First-principles data

[r²SCAN] reduced-density amorphous InGaZnO4 (ρ = 5.53 g cm⁻³), Ga atom (bonded to 4 O; 3.69 Å from the defect) at an O vacancy (charge +2; the missing O was bonded to 2 Ga and 1 Zn; nearest metals Ga at 1.8 Å, Zn at 2.0 Å, Ga at 2.1 Å, Ga at 3.3 Å and Ga at 3.7 Å) (remark: such values missed their lab check; a learned potential made the glass): nuclear quadrupole coupling constant C_Q of ⁷¹Ga = 26.1 MHz, EFG tensor asymmetry = 0.13